Calculated properties

Compound; Space group; System; Method; Remark; Result
single Pt atom on unsupported pristine monolayer hexagonal BN at 6% equibiaxial tensile strain; -; adsorption geometry, 72-atom sheet under periodic boundary conditions; r²SCAN+rVV10; -; "highest filled level relative to the vacuum (on the atom's side) -5.70 eV; lowest empty level relative to the vacuum (on the atom's side) -3.36 eV"
H loss from cyclo[CH(CH2CH3)CH2CH2CH2CH2]* to the surface, giving cyclo[C(CH2CH3)CH2CH2CH2CH2]* + H*, on Rh(111); -; -; RPBE//rev-vdW-DF2; the reactant is unbound in this method, so this means little; activation barrier from the adsorbed reactant 1.29 eV
imidazole adsorbed on amorphous SiO2 with 4.1 F per nm²; -; non-dissociative adsorption, θ = 0.69 nm⁻²; r²SCAN+rVV10; "not checked against measurements; distant slab atoms move, so it may depend on the cell's size; one small patch, and a learned potential made the glass; the surface is metastable, as it has a lower form"; adsorption energy (negative if bound) -1.17 eV
anatase (titanium(IV) oxide); -; N_O–H_i center, charge 0, Cs symmetry, local vibrational mode: the 2nd highest of 2, a bend or wag of H across its bond to N; r²SCAN; may lie within the host's longitudinal optical band; "harmonic wavenumber 921 cm-1; harmonic wavenumber (¹⁵N in place of ¹⁴N at the defect's N) 918 cm-1"
orthorhombic dinickel silicide; -; -; r²SCAN+rVV10//rev-vdW-DF2; not checked against measurements; "harmonic free energy of formation at 200 °C -0.546 eV/atom; harmonic free energy of formation at 300 °C -0.548 eV/atom; harmonic free energy of formation at 400 °C -0.549 eV/atom"
Al6Re; Cmcm; r2SCAN structure, axes b < a < c; HSE06; -; "ballistic conductance per area (across the (001) plane) 0.315 ×10¹⁵ S/m²; ballistic conductance per area (across the (100) plane) 0.175 ×10¹⁵ S/m²; ballistic conductance per area (across the (010) plane) 0.273 ×10¹⁵ S/m²; ballistic conductance per area (across the (110) plane) 0.227 ×10¹⁵ S/m²; ballistic conductance per area (across the (101) plane) 0.235 ×10¹⁵ S/m²; ballistic conductance per area (across the (011) plane) 0.274 ×10¹⁵ S/m²"
α-Al2O3 (surface orientation (0001), no adsorbates); -; ordered monolayer of the thiol C6HF5S (R-SH → RS* + H*, R = pentafluorophenyl, H* on a surface anion), areal density 3.41 nm⁻², 2-molecule supercell; rev-vdW-DF2; "this kind of calculation missed its lab check; such changes were mostly too negative"; change in work function on coating (the step in the vacuum level, with no band bending) 1.58 eV
Ge-doped GaN (P63mc, 6.25% of Ga sites substituted, 2.7×10²¹ cm⁻³); -; periodic neutral impurities, r2SCAN lattice of the undoped host, spin-orbit coupling neglected; LAK on r²SCAN geometries; "the same calculation in HSE06 missed its lab check; the Fermi level is uncertain"; "Fermi level above the valence band edge 4.344 eV; rise of the absorption edge 1.961 eV"
adsorbate-free Mo (110) facet; -; "N atom (in C2H6N; bonded to 2 C, and to 2 Mo of the surface; one of 2 alike) of reacted Sn(NMe2)4 (split into C4H12N2Sn (on Mo) and 2 × C2H6N (on Mo)), adsorbed at a surface density of 0.89 × 10¹⁴ per cm²"; r²SCAN+rVV10; other products may be lower; "shortest bond length N-C 1.46 Å; longest bond length N-C 1.47 Å; shortest bond length N-Mo (to the surface) 2.15 Å; longest bond length N-Mo (to the surface) 2.25 Å; height above the adsorbate-free surface's top heavy atom 1.9 Å"
(100)-(2×1) Si0.5Ge0.5 with one H on each dimer atom; -; etch step (*Ge)2(*SiH)GeH + H(g) → (*Ge)2GeH2 + *SiH• (H• breaking the Ge-Si dimer bond, from the Ge side), surface unit cell of 1.22 nm²; rev-vdW-DF2//r²SCAN+rVV10; "not checked against measurements; one random arrangement of the alloy"; reaction energy (from the separated reactants to the product) -1.26 eV
gas-phase abstraction Cu(iPr-amd) + H → Cu(CH3CH(CH3)NC(CH3)NC(CH3)CH3) + H2; -; iPr-amd: N,N'-diisopropylacetamidinate; PW6B95-D3(BJ)//ωB97X-D3(BJ); the same calculation in ωB97M-V missed its lab check on activation energies; activation enthalpy at 298 K (from separated reactants, doublet path) -88.4 kJ/mol
InGaZnO4 in a low-density amorphous state at 4.75 g/cm³; -; "O atom (neighbours Ga at 1.86 Å (which has 4 O), Zn at 1.99 Å (4 O), In at 2.34 Å (6 O), In at 2.44 Å (5 O); 2.9 Å from the defect) at an O vacancy holding one H (charge -1; as H on metal; the missing O was bonded to 2 In and 1 Zn; nearest metals Zn at 1.8 Å, In at 2.3 Å, In at 2.3 Å, Ga at 3.2 Å and Ga at 3.7 Å)"; LAK on r²SCAN geometries; "such values missed their lab check; a learned potential made the glass; metals trap two of the electrons, and in HSE06 such forms are almost never as stable as charge +1"; "quadrupole coupling C_Q of ¹⁷O -3.55 MHz; field-gradient asymmetry η 0.43"
Al(CH3)3/NiAl(110) with mixed Al/Ni termination; -; -; rev-vdW-DF2; -; "zero-point energy change on adsorption 0.03 eV; net Bader charge on the adsorbate -0.20 e; work function change on adsorption (one adsorbate per 0.94 nm²) -0.14 eV; highest harmonic wavenumber of the adsorbate 3011 cm-1"
hexafluoroacetylacetone (enol) adsorbed on bare monoclinic ZrO2(-111); -; coverage 0.75 per nm², reacted: split into C5HO2F6 (on Zr) and H (on O), 1 O-H bond opened; RPBE-D3//r²SCAN+rVV10; "not checked against measurements; other products may be lower"; reactive adsorption energy from the gas (negative if exothermic) -1.95 eV
Σ5 (210)[001] symmetric tilt grain boundary in diamond-cubic C; -; -; PBEsol; from thin grains and few k-points, so it can be tenths of an eV off; calculated band gap 3.62 eV
gallium monoarsenide; -; O_i center, charge 0, atom: As with 1 O at 1.76 Å and 3 Ga at 2.43 to 2.45 Å, 1.8 Å from the defect; HSE06 ΔSCF on r²SCAN geometries; "such values missed their lab check; one k-point can split like atoms by about 0.3 eV; r2SCAN's shift here is within 25% of that measured for like bonds"; core-level As 3d binding-energy shift (relative to the perfect crystal) 0.59 eV